DFT results

Compound  Space group  System  Functional  Remark  Result  lab value
Hf2TiSe6  C2/m  -  rev-vdW-DF2  doubtful: it includes the strain energy of another functional's geometry  formation energy per atom -1.33 eV atom⁻¹  -
spinel CdAl2O4  Fd-3m  -  hybrid DFT (HSE06)  -  volume per atom 10.5 Å³/atom  -
δ′-dititanium nitride  -  -1% (001) biaxial strain  MN15-L  -  near-Fermi-level density of states (DOS, window half-width ≈ 0.2 eV) 0.352 states/eV per atom  -
caesium triiodide  #166  -  hybrid DFT (HSE06)  -  formation energy per atom -0.97 eV atom⁻¹  CsI3 (orthorhombic, Pnma): formation enthalpy = -361 kJ/mol
Ti2SiSn  #119  -  DFT (PBEsol)  -  direction-averaged resistivity scaling figure of merit (ρ_0λ) 12.65 10⁻¹⁶ Ω m²; basal-plane ρλ 13.17 10⁻¹⁶ Ω m²; ρ_0 × λ (∥ c) 11.74 10⁻¹⁶ Ω m²; Poisson's ratio (Voigt–Reuss–Hill average) 0.274; polycrystalline longitudinal sound velocity 6.051 km s⁻¹; S-wave velocity of the polycrystalline material 3.376 km s⁻¹  -
TaRu2Al  #119  -  DFT (r2SCAN)  -  formation energy per atom -0.44 eV atom⁻¹  -
Ba2TlVO6  #225  -  SCAN  -  formation energy per atom -2.46 eV atom⁻¹  -
BaMg5P4  P-3m1  -  DFT (r2SCAN)  without LO-TO splitting  highest-frequency Γ mode without LO–TO splitting 358 cm⁻¹  -
SrCoS2O8  #12  -  HISS  -  largest single-site spin moment (m_max) 2.732 μ_B  -
magnesium carbodiimide  #166  uniaxially strained by +1% along [0001]  CHGNet 0.3.0 (machine-learned potential)  -  strain energy 0.834 meV per atom; axial stress under uniaxial loading (tensile positive) 2.234 GPa  -
CaCd4Se4Te  #8  -  DFT (PBEsol)  -  near-Fermi-level density of states (DOS, window half-width ≈ 0.4 eV) 0.256 states/eV per atom; highest zone-center phonon frequency of the computed cell 205.6 cm⁻¹  -
CsKH2I4  #97  -  hybrid DFT (HSE06)  doubtful: two programs disagree under PBEsol; without LO-TO splitting  highest-frequency Γ mode without LO–TO splitting 682 cm⁻¹  -
VB4  #71  -  AM05  -  volume per atom 7.7 Å³/atom  -
Ga2SeS  #156  uniaxially strained by +1% along [1-100]  r²SCAN+D4  -  volume per atom 23.2 Å³/atom  -
PdGe  P213  -  DFT (r2SCAN)  -  cell parameter a 5.009 Å; ρ 9.464 g/cm³; mean NN distance 2.642 Å; min. Pd–1NN distance 2.642 Å; maximum distance from Pd to its first-shell neighbors 3.100 Å  -
Rb2TiCl4Br2  #139  +0.8% (001) biaxial strain  hybrid DFT (HSE06)  -  computed E_gap 3.10 eV  -
BaAuCdGe2  #119  -  hybrid DFT (HSE06)  -  computed E_gap 0.00 eV  -
Sc4GaN5  #166  -  CAM-B3LYP  -  computed E_gap 4.22 eV  -
NiIr2  #164  in the RuIr2 lattice  hybrid DFT (HSE06)  -  near-Fermi-level density of states (DOS, window half-width ≈ 0.2 eV) 0.531 states/eV per atom; spin polarization near the Fermi level 5.59 %; largest single-site spin moment (m_max) 1.307 μ_B  -
KSnFI2  #11  +3% (001) biaxial strain  rVV10  -  strain energy 3.710 meV per atom; ⟨σ_∥⟩ (tension positive) 0.558 GPa  -
ZrPt2S2Te4  #156  +2.25% (0001) biaxial strain  r²SCAN+rVV10  -  computed E_gap 0.00 eV  -
Pb4MgS4Se  #166  -  OFR2  -  computed E_g (direct) 0.661 eV  -
LiLa2CuO2S2  #115  +0.8% (100) biaxial strain  PBEsol+D3  -  strain energy 1.084 meV per atom; ⟨σ_∥⟩ (tension positive) 1.293 GPa  -
Hg3Se2Te  #156  -  DFT (PBEsol)  -  lowest optical phonon frequency at Γ (imaginary shown as negative) 19.51 cm⁻¹  -